First-principles data

Zn at the Σ11 (113)[1-10] symmetric tilt grain boundary in fcc Ir, one solute atom per 0.86 nm² by GGA-PBEsol (remark: the same calculation in r2SCAN missed its lab check) -> minimum segregation energy over all sites, relative to a substitutional site in bulk Ir (negative if bound) -0.26 eV